Calculated properties

Compound & Space group & System & Functional & Remark & Result \\
\hline
ZnInGaO4 & No. 160 & substitutional Sb impurity at the In site, ordered model, q = +2 & PBEsol (partly with r²SCAN force constants) + T-matrix & not checked against measurements; the defect's scattering is probably a little low; a charged defect's resonance can depend on the cell's size; the real, disordered material conducts heat much less well & lowest resonant phonon-scattering frequency (sharp or broad, from the scattering phase shifts) 2.4 THz \\
F-decorated V_O near the interface of SiO2 on Si0.75Ge0.25(001) strained to match Si & - & 0.4 Å deep in a-SiO2, measured from interface 1 & HSE06 & one site in one model; one charge is only metastable; its depth differs with its charge; this method missed its lab check & transition level above valence band of Si0.75Ge0.25 (0/-1) 0.92 eV \\
W & No. 229 & ordered alloy with Sc substituting for 1 of 16 W atoms, uncharged W15Sc ordered cell, symmetry Pm-3m, pulled along [100] under uniaxial stress & r2SCAN & - & true tensile stress (at 1% tensile strain) 3.86 GPa; true tensile stress (at 2.5% tensile strain) 9.22 GPa; true tensile stress (at 5% tensile strain) 17.0 GPa; true tensile stress (at 7.5% tensile strain) 22.8 GPa; true tensile stress (at 10% tensile strain) 26.8 GPa; true tensile stress (at 12.5% tensile strain) 29.9 GPa \\
tetragonal (P42/nmc) HfO2 co-doped with Al on 6.25% and Gd on 6.25% of the cation sites, with compensating vacancies on 3.12% of the O sites & - & zero stress, one Hf28Al2Gd2O62 special quasirandom structure (SQS) & HSE06 on r²SCAN+rVV10 geometries & not checked against measurements; the polar phase is strongly distorted; the tetragonal cell is distorted, and is tetragonal only on average; 4f levels left out & highest filled level relative to the polar Pca21 phase's (aligned at the anions) -0.02 eV; lowest empty level relative to the polar Pca21 phase's (aligned at the anions) 0.11 eV \\
adsorbate-free TiC(100) & - & etch step CF4(g) → CF3 (near the surface, with no covalent bond to it) + F (on 1 Ti) (CF4 breaking its C-F bond), 1.21 nm² slab cell & rev-vdW-DF2//r²SCAN+rVV10 & not checked against measurements & activation barrier (from the adsorbed state) 1.59 eV; transition-state energy (relative to the separated reactants) 1.41 eV; reverse barrier 0.26 eV; overall barrier (largest rise from any state to a later one) 1.59 eV \\
complex between the products HfH3Cl and HCl of the gas-phase HfH2Cl2 + H2 protolysis & - & spin singlet & r²SCAN-D4//ωB97X-D3(BJ) & not checked against measurements & enthalpy at 298 K relative to the separated reactants 185.1 kJ/mol \\
dissociation of adsorbed SiH2Cl2 into adsorbed SiHCl2 and adsorbed H on Ni-terminated δ-Ni2Si(100), axes ordered b < a < c, at a PF3 precoverage of 2.9 nm⁻² & - & slab cell with a surface area of 1.05 nm² & r²SCAN+rVV10//rev-vdW-DF2 & the same calculation in rev-vdW-DF2 missed its lab check on clean surfaces' barriers; the layer rearranges into a higher form than its reference, and a lower one may exist; it may split as it lands & activation barrier from the adsorbed reactant 0.06 eV \\
amorphous Ga-Zn oxide (Ga:Zn = 1:1) & - & O atom (bonded to 2 Ga and 2 Zn; to 2 Ga and 1 Zn without the defect; 2.56 Å from the defect) at interstitial H (charge -1; as H on metal; nearest metals Ga at 1.5 Å, Zn at 2.8 Å, Zn at 2.9 Å, Ga at 3.1 Å and Ga at 3.2 Å) & HSE06 on r²SCAN geometries & such values missed their lab check; a learned potential made the glass; usually not the lowest form at this charge & quadrupole coupling C_Q of ¹⁷O -2.34 MHz \\
4H-SiC & No. 186 & substitutional B impurity at the C site adjacent to a substitutional As impurity at the Si site, 4H polytype, charge +1, spin 1/2, on the quasi-cubic site of C and the quasi-cubic site of Si, about C1 symmetry, nucleus: B with 3 Si at 1.93 to 2.00 Å and 1 As at 1.94 Å, part of the defect and with the most spin & HSE06 & probably depends on the cell's size; in a test radical the isotropic part was over 25% off the all-electron value & principal ¹¹B hyperfine value (smallest in size) -11.5 MHz; principal ¹¹B hyperfine value (middle in size) -11.9 MHz; principal ¹¹B hyperfine value (largest in size) 52.5 MHz; core-polarization part of the isotropic ¹¹B hyperfine coupling -28.2 MHz \\
bare RuAl (110) substrate & - & C atom (bonded to 2 C and O, and to Ru of the surface; one of 2 alike) of intact adsorbed acetylacetone (enol), adsorption density 1.00 nm⁻² & PBEsol ΔSCF on r²SCAN+rVV10 geometries & not checked against measurements & core-level C 1s binding-energy shift (relative to C bonded to O and 2 C in gaseous Hacac, C-O 1.25 Å, C-C 1.43 to 1.50 Å, after adding the adsorbate-free surface's work function) -2.05 eV \\
hydroxylated monoclinic HfO2(-111), with 2.3 terminal OH and 2.3 bridging OH per nm² & - & O atom (in MoO2; bonded to Mo, and to Hf of the surface) of the adsorbed product of the step O-H* + O-MoO2Cl* → (O)2MoO2* + HCl (earlier: MoO2Cl2 binds at O-H and loses Cl as HCl), coverage 0.76 per nm² & r²SCAN ΔSCF on r²SCAN+rVV10 geometries & its lab check passed, but had no case like this; the product may have lower forms & core-level O 1s binding energy (from the vacuum level of the adsorbate-free surface, calibrated to one measured line) 535.27 eV; core-level O 1s binding-energy shift (relative to the substrate's own line) 0.07 eV; initial-state part of the O 1s shift (relative to the substrate's own line) 0.11 eV; final-state (screening) part of the O 1s shift (relative to the substrate's own line) -0.04 eV \\
V at the coincidence interface of Cu(111) with Ta-terminated WC-type TaN(0001) & - & one solute atom per 0.66 nm², matched at 4:3 surface cells, rotated by 30°, TaN strained by -0.6% and -0.6% & r2SCAN & this method missed its lab check; an idealized interface, with no sites tried inside the TaN; the host has moments that may be an artifact; the conductor would break within itself first & Rice-Wang change in the work of separation per solute atom (negative if embrittling) (solute on the TaN fracture surface) -0.12 eV; change in the work of separation per area (solute on the TaN fracture surface) -0.03 J/m² \\